Simulation summary

Sc3GaSb4Se4Te8 (space group Pm) was studied in DFT (LDA), where its calculated band gap equals 0.00 eV.
orthorhombic Cd3Be2Se5 (space group Imm2) was studied in DFT-HSE06, where its calculated band gap equals 2.13 eV.
monoclinic ScMnH5 (space group C2/c) was studied in DFT-HSE06 (remark: doubtful: the run may have ended in a false, metastable or unconverged electronic or spin state), where its calculated band gap equals 0.00 eV.
Within DFT-HSE06, tetragonal FeGaO4 (space group I41md) (+1.6% biaxial strain in the (001) plane, other dimensions held) is found to have a calculated band gap of 0.41 eV.
Within DFT-PBEsol, orthorhombic NbMoNi2Co4 (space group Cmmm) is found to have a calculated band gap of 0.00 eV.
Within DFT-PBEsol, tetragonal LaPtPb2 (space group P4/nmm) is found to have a calculated band gap of 0.00 eV.
CoO (space group P42/mmc) was studied in DFT-r2SCAN, where its calculated band gap equals 0.00 eV.
Hf3Ga2 (space group P4/mbm) was studied in MS1, where its calculated band gap equals 0.00 eV.
elpasolite Cs2AgBiBr6 was studied in DFT (LDA), where its calculated band gap equals 1.01 eV. Experimentally, it has a band gap of 1.9 eV (double perovskite).
Within DFT-HSE06, monoclinic In4AlAs5 (space group Cm) (+0.75% biaxial strain in the (100) plane) is found to have a calculated band gap of 0.75 eV.
Within WC, tetragonal Nb5MoSn2 (space group P-4m2) is found to have a calculated band gap of 0.00 eV.
Within DFT-HSE06, triclinic Lu3CuO6 (space group P-1) (-1.5% uniaxial strain along [010]) is found to have a calculated band gap of 1.72 eV.
Within DFT (LDA), orthorhombic IrRu5 (space group Cmmm) (-1% biaxial strain in the (001) plane) is found to have a calculated band gap of 0.00 eV.
Within GW (G0W0@PBEsol), cubic K2SnCl6 (space group Fm-3m) is found to have a calculated band gap of 4.92 eV.
W2Ta3Ni (space group P4/mmm) was studied in DFT-r2SCAN, where its calculated band gap equals 0.00 eV.
Within HSE06+D3(BJ), monoclinic AgSbS16F6 (space group C2/c) (at 1.5 GPa) is found to have a calculated band gap of 3.50 eV.
Within DFT-HSE06, cubic perovskite LaNiO3 is found to have a calculated band gap of 0.00 eV. In the lab, LaNiO3 (phase not stated) shows a band gap of 0 eV (metallic, no gap).
Within DFT-HSE06, rhombohedral In2Ga5P6Sb (space group R3m) (+0.75% biaxial strain in the (0001) plane) is found to have a calculated band gap of 0.74 eV.
Within DFT-HSE06, monoclinic Pb5Ge4Si7 (space group Pm) (+1.8% shear strain between [010] and [001]) is found to have a calculated band gap of 0.00 eV.
monoclinic Ir2Bi5O12 (space group C2/m) (+2.25% shear strain between [001] and [010]) was studied in DFT-r2SCAN, where its calculated band gap equals 0.00 eV.
MnBeSe2 (space group I-42d) was studied in DFT-HSE06 (remark: not the ground state), where its calculated band gap equals 2.18 eV.
tetragonal ScIrNiGe2 (space group I-4m2) was studied in OFR2, where its calculated band gap equals 0.00 eV.
Within DFT-HSE06, tetragonal Hf2GeSiO8 (space group I-4) is found to have a calculated band gap of 6.44 eV.
Within PBEsol+SOC, Mn3Pt5 (space group P4/mmm) (remark: not the ground state) is found to have a calculated band gap of 0.00 eV.
Pt3ZrTeSe7 (space group P3m1) (at 1 GPa) was studied in r2SCAN+D3(BJ), where its calculated band gap equals 0.00 eV.
monoclinic Rb2ScSbS4 (space group P2/m) was studied in DFT-r2SCAN, where its calculated band gap equals 1.72 eV.
tetragonal Ba2AlO3Br (space group P4/nmm) was studied in DFT-PBEsol, where its calculated band gap equals 3.14 eV.
Within TPSS, tetragonal ZrTiPd2Cu2Al2 (space group P-4m2) (+2.25% uniaxial strain along [001], other dimensions held) is found to have a calculated band gap of 0.00 eV.
Within HSE06+D3(BJ), BiAsOS2 (space group P4/nmm) is found to have a calculated band gap of 0.78 eV.
Within BEEF-vdW, orthorhombic MoRuCoAl (space group Pmmm) (on the lattice of TaRuCoAl) is found to have a calculated band gap of 0.00 eV.
C5H5NTe3 (space group P-1) was studied in PBE0-1/3, where its calculated band gap equals 1.69 eV.
trigonal ZrAs2O6F2 (space group P-3m1) (+2.4% uniaxial strain along [0001]) was studied in LMBJ, where its calculated band gap equals 5.77 eV.